DFT results

r2SCAN+rVV10 predicts that BaRh2Sb in R-3m, rhombohedral has a compression modulus of 73 GPa.

r2SCAN meta-GGA gives ScAlGe2 in I4/mmm a compression modulus of 81 GPa.